{"formula": "AgFe₂La₅", "sg": "I4/mcm, #140", "xc": "DFT (r2SCAN)", "smallest iron–iron separation d_min [Å]": 2.45, "shortest La–Fe bond length [Å]": 3.01, "shortest La–Ag bond length [Å]": 3.39}
{"formula": "HfTa2", "sg": "P63/mmc", "xc": "DFT (r2SCAN)", "interband ε_2 at 0.5 eV": 102, "interband ε_2 at 0.75 eV": 53, "interband ε_2 at 1 eV": 40, "interband ε_2 at 1.25 eV": 37, "interband ε_2 at 1.5 eV": 26, "interband ε_2 at 2 eV": 27}